Formula, System, Method, Remark, 0 K thermochemical threshold energy [eV]
the gas-phase ion-pair formation e⁻ + InCl3(PMe3) → InCl2(PMe3)⁺ + Cl⁻ + e⁻, -, B2GP-PLYP-D3(BJ)//ωB97X-D3(BJ), not checked against measurements, 6.82
the gas-phase dissociative electron attachment e⁻ + Co(CO)4 → Co(CO)3⁻ + CO, -, B2GP-PLYP-D3(BJ)//ωB97X-D3(BJ), not checked against measurements; the double hybrid and the other functionals disagree; spin-contaminated, -3.23
electron-attachment-induced OH loss from gas-phase GeH(OH)3 giving GeH(OH)2⁻, -, ωB97M-V//ωB97X-D3(BJ), not checked against measurements, 2.51
the gas-phase dissociative ionization e⁻ + AlH2(NEtMe) → AlH(NEtMe) + H⁺ + 2 e⁻, -, PBE0-D3(BJ)//ωB97X-D3(BJ), not checked against measurements, 17.06
reaction MoCl2(CO)(g) + e⁻ → MoCl2(g) + CO⁺(g) + 2e⁻, -, r²SCAN-D4//ωB97X-D3(BJ), not checked against measurements; a ground state's spin is unsure, 15.14
the gas-phase dissociative electron attachment e⁻ + MoCp(CO) → Mo(CO)⁻ + Cp, -, PBE0-D3(BJ)//ωB97X-D3(BJ), not checked against measurements; a ground state's spin is unsure, 3.24
gas-phase dissociative ionization e⁻ + MoCp2(NH2) → MoCp(NH2) + Cp⁺ + 2 e⁻, -, B2GP-PLYP-D3(BJ)//ωB97X-D3(BJ), not checked against measurements, 11.92
gas-phase dissociative electron attachment e⁻ + GeCl3(Me-amd) → GeCl3 + Me-amd⁻, "Me-amd: N,N'-dimethylacetamidinato", r²SCAN-D4//ωB97X-D3(BJ), not checked against measurements, 1.48
gas-phase dissociative ionization e⁻ + c-C3F6 → C3F5⁺ (SMILES F[C]1C(F)(F)C1(F)F) (rearranged) + F + 2 e⁻, parent molecule: hexafluorocyclopropane, ωB97M-V//ωB97X-D3(BJ), -, 11.53
gas-phase dissociative ionization e⁻ + Ga(tBu)3 → Ga(tBu)2⁺ + tBu + 2 e⁻, -, r²SCAN-D4//ωB97X-D3(BJ), not checked against measurements, 7.79
gas-phase GaCl⁺ production via e⁻ + GaCl(PH3) → GaCl⁺ + PH3 + 2e⁻, -, CCSD(T)//ωB97X-D3(BJ), not checked against measurements, 10.05
gas-phase dissociative ionization e⁻ + AlH3(NMe3) → AlH3 + NMe3⁺ + 2 e⁻, -, r²SCAN-D4//ωB97X-D3(BJ), not checked against measurements, 8.86
reaction CoF2(NH2)(g) + e⁻ → CoF2⁻(g) + NH2⁺(g) + e⁻, -, ωB97M-V//ωB97X-D3(BJ), not checked against measurements, 10.67
gas-phase dissociative ionization e⁻ + tmeda → CH3NCH2CH2N(CH3)2⁺ (rearranged) + CH3 + 2 e⁻, parent molecule: tetramethylethylenediamine, ωB97M-V//ωB97X-D3(BJ), -, 8.06
"electron-induced fragmentation of gas-phase CdS into S⁺, a neutral cadmium atom and 2 outgoing electrons", -, B2GP-PLYP-D3(BJ)//ωB97X-D3(BJ), not checked against measurements, 11.25
the gas-phase dissociative ionization e⁻ + ZrF4 → ZrF3⁺ + F + 2 e⁻, -, B2GP-PLYP-D3(BJ)//ωB97X-D3(BJ), not checked against measurements, 14.65